Calculated properties

Within ωB97M-V//ωB97X-D3(BJ), the electron-attachment-induced fragmentation of vapor-phase MoFCl3 into MoFCl2⁻ and neutral Cl (remark: not checked against measurements) is found to have a thermodynamic threshold (T = 0 K) of 1.15 eV. polar orthorhombic (Pca21) Hf0.5Zr0.5O2 with Gd on 6.25% of the cation sites and compensating vacancies on 1.56% of the O sites ((111) film at +2% biaxial strain, one quasi-random Hf15Zr15Gd2O63 cell, single domain, axis 1 the long one and 3 along the polarization as counted from fluorite) was studied in r2SCAN+rVV10 (remark: not checked against measurements), where its effective piezoelectric coefficient d33,f of a clamped film along the film normal equals -0.42 pm/V. a substrate-free HfO2 film with a thickness of 6 cation layers, cut parallel to the (001) plane of the polar Pca21 crystal (polar axis c, 1×2 cell, with 2 × (OH⁻ added on the positive face and H⁺ added on the negative face), doped with 1 Ta for Hf and 1 N for O per 52 Å² cell, dopants in the outermost cation layer at the polarization's positive face) was studied in r2SCAN on r2SCAN+rVV10 geometries (remark: not checked against measurements; includes a lasting rearrangement of the host; sensitive to the arrangement of H), where its doping-induced change in the vacuum level difference (positive polar surface minus negative polar surface) equals -0.56 eV. Within transition-state theory on ωB97M-V//r2SCAN+rVV10, the reaction Ru(tmm)(CO)3 → Ru(tmm)(CO)2* + CO (Ru(tmm)(CO)3 = tricarbonyl(trimethylenemethane)ruthenium) at a full inhibitor layer of acetic acid (bound by AcOH + OH* → C2H3O2* + H2O; 3.9 per nm²) on amorphous Ta2O5 with 4.7×10¹⁴ OH/cm² (1.27 nm² supercell, gas pressure 10 Pa) (remark: not checked against measurements; an unconfirmed saddle; one patch of a glass that a learned potential made; the reference layer relaxed to a lower form; the slab has a lower form; with estimated vibrations) is found to have an Arrhenius activation energy of the surface reaction starting from the adsorbed state at 250 °C of 1.52 eV, a log10 k_fwd (k_fwd in s⁻¹, adsorbed reactant) at 250 °C of -1.4, a log10(k_rev/s⁻¹) at 250 °C of 8.2 and a log10 of the reactive uptake coefficient at 250 °C of -11.0. the Σ19 (532)[-111] symmetric tilt grain boundary in CsCl-type RuAl was studied in r2SCAN + Landauer transport (remark: this method missed its lab check on pure metals' clean boundaries; may not be converged), where its specific resistance equals 0.844 fΩ m², its average probability of electron reflection equals 53.6 % and its areal Landauer conductance equals 0.6345 ×10¹⁵ S/m². Within scalar-relativistic Hartree-Fock, a free pair of neutral argon and tin atoms (most stable electronic state found, E = 0 for the dissociated atoms) (remark: not checked against measurements) is found to have an interaction energy at a separation of 0.6 Å of 967.5 eV, an interaction energy at a separation of 0.7 Å of 573.9 eV, an interaction energy at a separation of 0.8 Å of 352.6 eV, an interaction energy at a separation of 0.9 Å of 228.2 eV, an interaction energy at a separation of 1 Å of 154.0 eV and an interaction energy at a separation of 1.1 Å of 106.6 eV. Within r2SCAN+rVV10, the band of the As-H stretch of AsH2 bonded to Si (one mode per cell) at the reacting site after the step AsH3(g) → AsH2* + H* (at two bonded surface atoms (bare Si and bare Si)) on otherwise H-terminated Si(110) (1.3 nm² supercell) (remark: not checked against measurements; this method's intensities are noisy on Si and Ge, and weak ones by twofold or more; the product may have lower forms) is found to have an IIR per cell (E ⊥ surface) of 0.0 km/mol. Within r2SCAN meta-GGA, an O atom (bonded to 3 In and 1 Ga; 3.85 Å from the defect) at interstitial H (charge +1; as a hydroxyl; nearest metals Ga at 2.3 Å, Ga at 2.4 Å, In at 2.6 Å, Ga at 3.0 Å and Ga at 3.0 Å) in amorphous InGaZnO4 generated with a cooling rate of 3 K/ps (remark: not checked against measurements; a learned potential made the glass; without the cell's charged background, about 0.2 eV higher per unit of positive charge; with the core hole its sign may differ) is found to have an initial-state contribution to the O 1s binding energy shift from the average over O atoms in the defect-free film of 0.25 eV and an initial-state O 1s core-level binding energy shift relative to the same atom in the defect-free structure of 0.03 eV. Within r2SCAN molecular dynamics, one impact of a neutral 14.3 eV Xe atom on adsorbate-free Pt(111) (incident axis tilted 45° from the surface normal, two top-layer Pt atoms 1.59 and 1.69 Å off axis, slab T = 0 K, depth from the top host atom (+ below, − above)) (remark: one trajectory, not a mean) is found to have a projectile depth at 1.3 fs of -4.23 Å, a projectile depth at 16.5 fs of -3.73 Å, a projectile depth at 30.6 fs of -3.27 Å, a projectile depth at 44.8 fs of -2.81 Å, a projectile depth at 59.1 fs of -2.35 Å and a projectile depth at 74 fs of -1.92 Å. a normal As-As bond close to the interface between Al2O3 and the As-terminated GaAs(001) surface (1.0 Å into the GaAs from interface 1, the upper As-terminated (001) face of GaAs against Al2O3, total charge 0, reaction: As-As + H2O → As-OH + H-As) was studied in r2SCAN meta-GGA (remark: one path at one site in one model; an end point may not be fully relaxed; more than one step, with one saddle converged; not checked against measurements), where its ΔETS vs. neutral site + H2O(g) equals 1.19 eV. Within r2SCAN+rVV10, silicon-doped wurtzite AlN (6.25% of the cation sites) with 2.08% compensating cation vacancies (zero external stress, random alloy modelled by one Al44Si3N48 SQS, no domain walls) (remark: this method missed its lab check) is found to have a d33 of 5.2 pm/V, a d31 of -2.1 pm/V, a d15 of -2.7 pm/V and an effective thin-film piezoelectric constant d33,f, clamped in plane, along c of 4.04 pm/V. A metal with a share of the trapped electrons at an O vacancy holding one H (charge -1; with two electrons trapped on metals) in amorphous In-Ga oxide (In:Ga = 2:1) was studied in LAK on r2SCAN geometries (remark: such values missed their lab check, which had only other elements; a learned potential made the glass; some sites may ionize in a larger cell; most sites are probably less stable than at charge +1), where its average magnitude of C_Q = e²qQ/h for ¹¹⁵In over 5 sites where the species is In equals 312 MHz, its minimum magnitude of the ¹¹⁵In quadrupolar coupling constant C_Q over 5 In sites equals 137 MHz, its unsigned quadrupolar coupling C_Q of the ¹¹⁵In nucleus, greatest value among 5 sites where the species is In equals 446 MHz and its 1σ scatter of absolute ¹¹⁵In C_Q values over 5 sites occupied by In equals 114 MHz. V_O defect in the interface region of a-Al2O3 on a-InGa3Zn2O8 (0.4 Å into the amorphous Al2O3 from interface 2, total charge 0, reaction: among the atoms of the O vacancy + H2, a step that breaks Ga-H, Zn-O, Zn-O, O-Al and O-H and forms Ga-H, Zn-O, Zn-O, O-Al, Al-H, Al-O and Al-H) was studied in HISS (remark: one path at one site in one model; not checked against measurements), where its formation energy of the final state from the neutral site and gas-phase H2 equals -0.13 eV. polar orthorhombic (Pca21) Hf0.5Zr0.5O2 with Pb on 9.38% of the cation sites and compensating vacancies on 4.69% of the O sites (cell and ions relaxed to zero stress, single Zr15Hf14Pb3O61 SQS cell) was studied in r2SCAN+rVV10, where its average clamped static dielectric constant equals 25.3, its static dielectric constant for E ∥ a (long axis), clamped cell equals 22.3, its static relative permittivity εr along the b axis at constant strain equals 24.4 and its static dielectric constant along the polar c axis at fixed strain equals 29.1. Within r2SCAN+rVV10//rev-vdW-DF2, cyclo[C(CC)CHCHCHCHCH] adsorbed on Mo(111) (remark: the same calculation in rev-vdW-DF2 missed its lab check) is found to have an E_form using CH4 gas and H2 gas as references of 7.67 eV. gaseous PbCl4⁻ (doublet, anion of: lead tetrachloride) was studied in ωB97X-D3(BJ), where its Pb–Cl distance (center to ligand) equals 2.537 Å, its minimum bond angle θ(Cl–Pb–Cl) equals 109 ° and its maximum Cl-Pb-Cl angle equals 110 °. one K atom on free-standing single-layer h-BN with an SW (55-77) defect (at its adsorption site for approach from above, sheet supercell of 72 atoms) was studied in HSE06+rVV10 on r2SCAN+rVV10 geometries (remark: the atom heals the defect), where its absolute HOMO level on the vacuum scale, atom side equals -2.64 eV and its lowest unoccupied level relative to vacuum on the atom side equals -1.82 eV. zirconium-doped wurtzite AlN (6.25% of the cation sites) with 2.08% compensating cation vacancies (cell and ions relaxed to zero stress, single Al44Zr3N48 SQS cell) was studied in DFT (PBEsol) (remark: the same calculation in r2SCAN+rVV10 missed its lab check), where its thickness-mode electromechanical coupling coefficient kt² equals 13.0 %. Within r2SCAN meta-GGA, cobalt disilicide (CoSi2) in Fm-3m (fluorite structure, [100] tension at a constant hydrostatic pressure of 4 GPa, other stress components relaxed, stress and strain relative to the hydrostatic state) (remark: run without spin, though a magnetic state lies lower at the highest stress) is found to have a true stress at 1% tensile strain of 1.47 GPa, a true stress at 2.5% tensile strain of 3.45 GPa, a true stress at 5% tensile strain of 6.47 GPa, a true stress at 7.5% tensile strain of 9.27 GPa, a true stress at 10% tensile strain of 11.8 GPa and a true stress at 12.5% tensile strain of 14.0 GPa. Within rev-vdW-DF2, the reaction SiH2F* → SiHF* + H* on Rh(211) (remark: this method missed its lab check; a bond is so stretched that an adsorbate may be little more than its pieces) is found to have an Ea from the adsorbed reactant of 0.00 eV. Within HSE06 at r2SCAN's lattice, S on O's site next to interstitial H in monoclinic HfO2 in P21/c (charge +3, at a 3-fold site of O, C1 symmetry) is found to have a H-O bond distance at the defect site of 0.973 Å, a H···O distance from the defect H atom to the nearest acceptor it points toward of 1.878 Å and a S-O bond distance at the defect site of 1.679 Å. An In atom (bonded to 6 O; 3.62 Å from the defect) at an O vacancy (charge 0; the missing O was bonded to 4 Zn; nearest metals Zn at 1.6 Å, Zn at 1.7 Å, Zn at 1.8 Å, Zn at 1.9 Å and Zn at 2.7 Å) in a-InGaZnO (In:Ga:Zn = 1:3:6) was studied in LAK on r2SCAN geometries (remark: such values missed their lab check, which had only other elements; a learned potential made the glass), where its C_Q (e²qQ/h) of ¹¹⁵In equals -119 MHz. S on N's site in alpha-Si3N4 in P31c (on the 6c site with 3 Si neighbours at a mean 1.73 Å) was studied in r2SCAN meta-GGA (remark: this charge state isn't settled), where its S local moment for q = -2 (PAW sphere) equals 0.09 μB. Within harmonic transition-state theory on RPBE//rev-vdW-DF2, the decomposition of chemisorbed or physisorbed AlFI2 to surface-bound AlFI and I on Al/Rh-terminated RhAl(110) (remark: a bond is so stretched that an adsorbate may be little more than its pieces) is found to have a decadic logarithm of the forward rate coefficient in s⁻¹ at 200 °C of 11.2, a decadic logarithm of the forward rate coefficient in s⁻¹ at 300 °C of 11.4 and a decadic logarithm of the forward rate coefficient in s⁻¹ at 400 °C of 11.6.